Simulation summary

Formula; Space group; Case; Functional; Result
Co4RhNiAl6; Imm2; +1% uniaxial strain along [001], other dimensions held; HSE; "density of states within about 0.4 eV of the Fermi energy 0.277 states/eV per atom; spin polarization around the Fermi energy 6.30 %; maximum site-projected spin moment 1.265 μB"
neptunium disilicide; C2/c; -; HSE; density of states within about 0.4 eV of the Fermi energy 0.492 states/eV per atom
CdHg3Ge2Si2P8; C2; on the lattice of CdHg3Sn2Si2P8; vdW-DF-cx; density of states within about 0.4 eV of the Fermi energy 0.216 states/eV per atom
FePt5; P4/mmm; magnetic ordering: 120° spiral; AM05; "density of states within about 0.4 eV of the Fermi energy 1.302 states/eV per atom; maximum site-projected spin moment 2.814 μB; energy difference E − E(ferromagnetic start) 95.52 meV per Fe atom"
NpSi; P21/m; biaxial ε∥ = +3%, (100) plane; GGA-PBEsol; "density of states within about 0.4 eV of the Fermi energy 2.309 states/eV per atom; maximum site-projected spin moment 3.207 μB; E(ε) − E(0) 21.82 meV atom⁻¹; ⟨σ∥⟩ (tension positive) 5.364 GPa"
SnHg5S3TeSe2; Cm; -; r²SCAN; density of states within about 0.4 eV of the Fermi energy 0.197 states/eV per atom
Hf2TiCrN4; Imma; Imma atomic arrangement with 46% mixed pairs; GGA-PBEsol; "density of states within about 0.4 eV of the Fermi energy 0.412 states/eV per atom; spin polarization around the Fermi energy -11.48 %; maximum site-projected spin moment 1.260 μB; ΔE vs. Cmmm order -17.99 meV atom⁻¹"
BaZn2; Imma; -; r²SCAN; "density of states within about 0.4 eV of the Fermi energy 0.638 states/eV per atom; VRH shear modulus G 9.04 GPa; Hill-averaged Young's modulus 24.75 GPa; Hill-averaged Poisson ratio 0.368; longitudinal wave speed cL in a polycrystal 2.744 km/s; aggregate shear-wave velocity VS 1.252 km/s"
Ti2W2CoPt3Si8; C2/m; under 16 GPa; GAM; density of states within about 0.4 eV of the Fermi energy 0.468 states/eV per atom
Ni3GeSe4; Pmm2; -; GGA-PBEsol; "density of states within about 0.4 eV of the Fermi energy 0.758 states/eV per atom; ΔE vs. I-42m order 23.77 meV atom⁻¹"
La3Pd4Cu4; Immm; +0.5% [100] uniaxial strain; r²SCAN; "density of states within about 0.4 eV of the Fermi energy 0.426 states/eV per atom; E(ε) − E(0) 0.144 meV atom⁻¹; uniaxial stress σ (positive in tension) 0.434 GPa"
MnFeSn; Pnma; -3.6% biaxial strain in the (001) plane; HSE; "density of states within about 0.4 eV of the Fermi energy 0.327 states/eV per atom; spin polarization around the Fermi energy -25.11 %; maximum site-projected spin moment 3.770 μB"
Ag10Te4SeS; C2; at 4.5 GPa; r²SCAN; density of states within about 0.4 eV of the Fermi energy 0.341 states/eV per atom
MoAl5; P321; -; r2SCAN-L; density of states within about 0.4 eV of the Fermi energy 0.231 states/eV per atom
Ta3ReS8; P-6m2; biaxial ε∥ = +3%, (0001) plane; LDA; density of states within about 0.4 eV of the Fermi energy 0.622 states/eV per atom
VTi2Si3C6; P3m1; under 2 GPa; GGA-PBEsol; density of states within about 0.4 eV of the Fermi energy 0.301 states/eV per atom